Calculated properties

[G0W0@ωB97X-D3(BJ)//ωB97X-D3(BJ)] gaseous WCl5(SMe), name: pentachloro(methanethiolato)tungsten (remark: not checked against measurements): vertical ionization energy from occupied level 7 (counted from the HOMO, degenerate levels as one) = 13.0 eV, vertical ionization energy from occupied level 8 (counted from the HOMO, degenerate levels as one) = 13.3 eV, vertical ionization energy from occupied level 9 (counted from the HOMO, degenerate levels as one) = 13.8 eV, vertical ionization energy from occupied level 10 (counted from the HOMO, degenerate levels as one) = 14.1 eV, vertical ionization energy from occupied level 11 (counted from the HOMO, degenerate levels as one) = 14.7 eV, vertical ionization energy from occupied level 12 (counted from the HOMO, degenerate levels as one) = 15.2 eV
[r2SCAN] amorphous In-Ga mixed oxide with a molar In-to-Ga ratio of 3:1, In atom (bonded to 6 O; 3.56 Å from the defect) at interstitial H (charge -1; as a hydroxyl; nearest metals In at 2.4 Å, In at 2.6 Å, In at 2.8 Å, In at 2.8 Å and In at 3.5 Å) (remark: not checked against measurements; a learned potential made the glass; it may ionize in a larger cell; metals trap two of the electrons, and in HSE06 such forms are almost never as stable as charge +1; includes a lasting rearrangement of the glass; without the cell's charged background, about 0.2 eV higher per unit of positive charge; with the core hole its sign may differ): ΔEB(In 1s, initial state) with respect to the pristine-film In average = -0.26 eV, defect-induced initial-state shift in the In 1s binding energy of the same atom = -0.14 eV
[LAK ΔSCF on r2SCAN geometries] non-crystalline In–Ga–Zn oxide with [In]:[Ga]:[Zn] = 1:1:4, O atom (neighbours Ga at 1.81 Å (which has 4 O), Zn at 1.86 Å (4 O), Zn at 1.93 Å (4 O)), defect-free, quenched sample 6 (remark: not checked against measurements; a learned potential made the glass): O 1s chemical shift in binding energy, referenced to the average of all O sites in the defect-free film = 0.16 eV
[r2SCAN with semicore states] non-crystalline In–Ga–Zn oxide with [In]:[Ga]:[Zn] = 1:4:1, 102 O atoms, defect-free, quenched sample 7 (remark: such values missed their lab check; a learned potential made the glass): mean absolute ¹⁷O quadrupolar coupling constant C_Q over all sites = 4.31 MHz, average absolute nuclear quadrupole coupling constant (C_Q) of ¹⁷O for the 3 sites with 2-fold metal coordination = 5.59 MHz, average absolute nuclear quadrupole coupling constant (C_Q) of ¹⁷O for the 67 sites with 3-fold metal coordination = 5.07 MHz, average absolute nuclear quadrupole coupling constant (C_Q) of ¹⁷O for the 32 sites with 4-fold metal coordination = 2.59 MHz